Simulation summary

* Ag2CuAlSe4 (I-4), cobalt incorporated on the copper sublattice (Co_Cu), 1 out of 4: r2SCAN (remark: doubtful) total magnetic moment per cell 1.769 μ_B
* Ga2AlBP4 (P3m1), neutral gallium monovacancy (V_Ga) (site 1 of 2), 32-atom supercell: r2SCAN (remark: doubtful: the moment doesn't fit the electron count, so bands are partly filled on this k-mesh) total magnetic moment per cell 1.172 μ_B, maximum spin magnetic moment on a single atom 0.424 μ_B
* Al5P2Sb3 (R3m), neutral antimony monovacancy (V_Sb) (site 1 of 3), 70-atom supercell: SCAN+rVV10 (remark: doubtful: the moment doesn't fit the electron count, so bands are partly filled on this k-mesh) total magnetic moment per cell 0.752 μ_B, maximum spin magnetic moment on a single atom 0.047 μ_B
* Ca4O3F2 (C2/m), nitrogen incorporated on the oxygen sublattice (N_O) (6-fold site), 1 out of 9: r2SCAN total magnetic moment per cell 1 μ_B
* sillimanite (Al2SiO5) (Pnma), Li substituting for Al (4-fold site), 1 in 8: r2SCAN total magnetic moment per cell 2 μ_B, maximum spin magnetic moment on a single atom 0.747 μ_B
* Ag2Cr3TaS8 (R-3m), neutral Ag-on-S antisite (next to 1 Ag, 2 Cr and 1 Ta), 28-atom cell: HSE06 total magnetic moment per cell 17 μ_B, maximum spin magnetic moment on a single atom 2.965 μ_B
* RbH2SeI (Pmma), sulfur incorporated on the iodine sublattice (S_I), 1 out of 8: r2SCAN total magnetic moment per cell 1 μ_B, maximum spin magnetic moment on a single atom 0.114 μ_B
* LiInSi2O6 (C2/c), tin incorporated on the indium sublattice (Sn_In), 1 out of 4: r2SCAN total magnetic moment per cell 1 μ_B, maximum spin magnetic moment on a single atom 0.229 μ_B
* Hg3Se2Cl2 (I213), arsenic incorporated on the selenium sublattice (As_Se), 1 out of 8: r2SCAN total magnetic moment per cell 0.998 μ_B, maximum spin magnetic moment on a single atom 0.264 μ_B
* YCoF5 (C2/c), oxygen incorporated on the fluorine sublattice (O_F) (2-fold site), 1 out of 20: r2SCAN+rVV10 total magnetic moment per cell 13 μ_B, maximum spin magnetic moment on a single atom 2.853 μ_B
* RbMnO2 (P-1), N substituting for O (site 4 of 6), 1 in 12: r2SCAN+rVV10 (remark: not the ground state) total magnetic moment per cell 23 μ_B, maximum spin magnetic moment on a single atom 3.342 μ_B
* Ge2Sb4S3Te5 (Cm), copper incorporated on the germanium sublattice (Cu_Ge) (site 2 of 2), 1 out of 6: r2SCAN+rVV10 (remark: doubtful) total magnetic moment per cell 0.318 μ_B, maximum spin magnetic moment on a single atom 0.024 μ_B
* V2O5 (C2/m), Cl substituting for O (3-fold site), 1 in 20: PBEsol total magnetic moment per cell 1 μ_B, maximum spin magnetic moment on a single atom 0.161 μ_B
* VSe (Cmcm), iron incorporated on the vanadium sublattice (Fe_V), 1 out of 16: r2SCAN+rVV10 total magnetic moment per cell 1 μ_B, maximum spin magnetic moment on a single atom 3.373 μ_B
* KLaS2 (R-3m), titanium incorporated on the lanthanum sublattice (Ti_La), 1 out of 7: r2SCAN total magnetic moment per cell 1 μ_B, maximum spin magnetic moment on a single atom 0.896 μ_B
* MnS2O6F2 (P-3), neutral sulfur monovacancy (V_S), 33-atom supercell: r2SCAN (remark: doubtful) total magnetic moment per cell 9 μ_B
* K2CdPbO4 (P2/m), neutral potassium monovacancy (V_K) (site 2 of 2), 32-atom supercell: PBEsol total magnetic moment per cell 0.999 μ_B, maximum spin magnetic moment on a single atom 0.110 μ_B
* ZrSHBr, neutral zirconium monovacancy (V_Zr) in a sheet, 48-atom supercell: r2SCAN total magnetic moment per cell 2 μ_B, maximum spin magnetic moment on a single atom 0.164 μ_B
* HfAuAl (F-43m), neutral aluminum-on-gold antisite defect (Al_Au), 48-atom supercell: DD-RSH-CAM (remark: doubtful) total magnetic moment per cell 2 μ_B
* Mg3Y2Si3N8 (Pm), neutral nitrogen monovacancy (V_N) (site 1 of 6), 32-atom supercell: MS-B86bl total magnetic moment per cell 1 μ_B, maximum spin magnetic moment on a single atom 0.092 μ_B
* GaAlCl4 (P21/c), oxygen incorporated on the chlorine sublattice (O_Cl) (site 2 of 4), 1 out of 16: rVV10 total magnetic moment per cell 1 μ_B
* P4N3Cl11 (R3), oxygen incorporated on the nitrogen sublattice (O_N), 1 out of 6: vdW-DF2 total magnetic moment per cell 1.001 μ_B, maximum spin magnetic moment on a single atom 0.215 μ_B
* SrPdF6 (R-3m), sulfur incorporated on the fluorine sublattice (S_F), 1 out of 24: PBEsol total magnetic moment per cell 1 μ_B, maximum spin magnetic moment on a single atom 0.565 μ_B
* β-InSe, niobium incorporated on the selenium sublattice (Nb_Se), 1 out of 16: B1WC total magnetic moment per cell 1 μ_B, maximum spin magnetic moment on a single atom 0.659 μ_B
* YScO3 (Pnma), Nb substituting for Y, 12.5% Nb: r2SCAN total magnetic moment per cell 2 μ_B, maximum spin magnetic moment on a single atom 1.168 μ_B
* InAlPSb (Pmm2), neutral In vacancy (site 1 of 3), 24-atom cell: r2SCAN (remark: doubtful) total magnetic moment per cell 0.111 μ_B, maximum spin magnetic moment on a single atom 0.021 μ_B
* Ga5Al3Se7S (P3m1), phosphorus incorporated on the selenium sublattice (P_Se) (site 3 of 7), 3.57% P substitution: rVV10 total magnetic moment per cell 1 μ_B, maximum spin magnetic moment on a single atom 0.219 μ_B
* ilmenite-type MgTiO3, tantalum incorporated on the magnesium sublattice (Ta_Mg), 1 out of 14: r2SCAN total magnetic moment per cell 3 μ_B, maximum spin magnetic moment on a single atom 0.406 μ_B
* LiNbO3-type ZnSnO3 (R3c), Ag substituting for Zn, 1 in 8: OFR2 total magnetic moment per cell 0.999 μ_B, maximum spin magnetic moment on a single atom 0.390 μ_B
* MgZn2S3 (P63mc), chlorine incorporated on the sulfur sublattice (Cl_S) (next to 3 Mg and 1 Zn), 16.7% Cl substitution: PBEsol (remark: doubtful: the k-mesh, or the interpolation on it, may be too coarse) total magnetic moment per cell 0.225 μ_B, maximum spin magnetic moment on a single atom 0.041 μ_B
* half-Heusler TiPtGe (F-43m), Y substituting for Ti, 1 in 8: LDA (remark: doubtful) total magnetic moment per cell 0.004 μ_B, maximum spin magnetic moment on a single atom 0.001 μ_B
* CsLaPbF6 (P3), neutral hydrogen interstitial defect (H_i), 27-atom supercell: r2SCAN+rVV10 total magnetic moment per cell 1 μ_B, maximum spin magnetic moment on a single atom 0.118 μ_B